Formula; Space group; System; Method; Remark; Mean lattice thermal conductivity at 100 K by the Boltzmann equation in r2SCAN+U [W/(m K)]; Lattice thermal conductivity in its worst direction at 100 K by the Boltzmann equation in r2SCAN+U [W/(m K)]; Ratio of the best direction's lattice thermal conductivity to the worst's at 100 K by the Boltzmann equation in r2SCAN+U; Mean lattice thermal conductivity in grains of 60 nm at 100 K by the Boltzmann equation in r2SCAN+U [W/(m K)]
Ni4O12P3; I-42d; temperature: 100, grain: 60; Boltzmann equation in r²SCAN+U; "without scattering by electrons or spins; metallic, and in good metals electrons carry most of the heat; the lattice part leaves out scattering by electrons, so may be too high"; 30.94; 22.60; 1.55; 6.77